{"compound": "Hf3ZrTi4Ge4", "space_group": "Amm2", "method": "SG4", "density of states within about 0.4 eV of the Fermi level [states/eV per atom]": 0.905}
{"compound": "TaRuPtPd", "space_group": "Pmmm", "method": "BEEF-vdW", "density of states within about 0.4 eV of the Fermi level [states/eV per atom]": 0.603}